DFT results

## tetragonal AgAl₂Te₄ (P4̄2m)
HSE06 results
V/N: 32 Å^3/atom

## hexagonal Zr₄TlCdC₂ (P6̄m2)
PET-MAD-S 1.6 (machine-learned potential) results
compression modulus: 100 GPa

## orthorhombic Pt₃Co₇ (Amm2)
PBEsol results
E_form: 0.0 eV/atom

## cubic HfAu₄Zn (F4̄3m)
PET-OMat-S (machine-learned potential) results
lowest zone-centre optic mode frequency (negative when imaginary): -66.83 cm⁻¹